{"compound": "amorphous SiO2 with 4.1 OH per nm²", "system": "gain peak (mostly the rock of CH3 bonded to N; the higher in wavenumber of 2 such) in the infrared difference spectrum (after less before, reacting groups only, field normal to the surface, 20 cm-1 line width) of the step O-H* + SiMe3(NMe2) → O-SiMe2(NMe2)* + CH4, 1.5 nm² cell", "method": "r²SCAN+rVV10", "remark": "not checked against measurements; one small patch, and a learned potential made the glass; noisy force constants; the product may have lower forms", "IR intensity gain per cell, expressed as a single line of equal peak height [km/mol]": 54}